Crystal	Symmetry	Theory	Electronic DOS in a window of about ±0.2 eV centered on the Fermi energy [states/eV per atom]	Fermi velocity averaged over the Fermi surface [10⁵ m/s]
cubic Mg2Sb	Fm-3m	WC	0.667	7.687